First-principles data

Q: What does LDA on r2SCAN geometries give for the antiphase domain boundary on (112) in GaAs (gallium arsenide) [No. 216] (after in-plane rigid-body translation from the ideal structure, average of two inequivalent boundaries) (remark: not checked against measurements; the two boundaries charge each other, so it depends on their spacing)?
A: The planar fault energy is 608 mJ/m².